Calculated properties

Within DFT-PBEsol, Al₃PtFe₂ [P4/mmm, #123] (uniaxially strained by -2% along [100]) is found to have a density of states within about 0.2 eV of the Fermi energy of 0.692 states/eV per atom, a near-E_F spin polarization of -40.46 %, a highest spin moment of any atom of 0.277 Bohr magnetons, a total energy per atom referenced to zero strain of 1.618 meV atom⁻¹ and a uniaxial stress (tension positive) of -2.528 GPa.

Within MS0, Zn₄FePt₅ [P4/mmm, #123] is found to have a net magnetization of 0.4 μB per atom.

Ga5AlN3As3 [P3m1] (on the lattice of In5AlN3As3) was studied in DFT-HSE06, where its density of states within about 0.4 eV of the Fermi energy equals 0.111 states/eV per atom.

Within DFT-PBEsol, InGaCdO4 [R3m] (remark: doubtful) is found to have an average electronic part of the relative permittivity of 5.368 and a directionally averaged long-wavelength refractive index of 2.317.